TiCuB (P-3m1), -1.5% biaxial strain in the (0001) plane; PBEsol; volume per atom: 11.2 Å^3/atom
CaSiP2O8 (No. 15); AM05; calculated energy gap: 5.95 eV
Ti2FeCo2 (No. 71); PBEsol; total magnetic moment per atom: 0.27 μB per atom
Ni2AgS4 (No. 10), -2.4% biaxial strain in the (001) plane; PBEsol+DMFT; calculated energy gap: 0.00 eV
Ag3TlZrS4 (No. 215), +1% biaxial strain in the (001) plane, other dimensions held; HSE06; mean nearest-neighbour distance: 2.567 Å; shortest Ag–X distance (X in the first shell): 2.651 Å; maximum first-shell Ag–neighbour separation r_max: 2.660 Å
NbMoIr6 (No. 187), +0.8% uniaxial strain along [1-100]; PBEsol (remark: doubtful: the average over energy may be far from the value at the Fermi level itself, and can even change the other way); density of states within about 0.2 eV of the Fermi energy: 0.479 states/eV per atom
NaCl-type lanthanum antimonide; PBEsol; crystallographic density Dx: 6.443 g/cm3; mean nearest-neighbour distance: 3.227 Å; a-axis lattice constant: 6.453 Å; smallest separation between any lanthanum atom and another atom: 3.227 Å; vs expt.: a = 6.499 Å (NaCl type, single crystal, 298 K)
Zn2Cd3Se3Te2 (No. 160); r2SCAN; calculated Eg (direct): 0.562 eV
LiAuZn2Ge (No. 107); r2SCAN; volume per atom: 17.4 Å^3/atom
copper(I) hexafluoroantimonate (No. 163); SevenNet-l3i5 (machine-learned potential) (remark: doubtful: it includes the strain energy of another functional's geometry); formation enthalpy: -2.04 eV per atom
GaB2N2Sb (No. 42); TPSS; density of states within about 0.2 eV of the Fermi energy: 0.203 states/eV per atom
RuCuZn2 (No. 225); r2SCAN; volume per atom: 12.9 Å^3/atom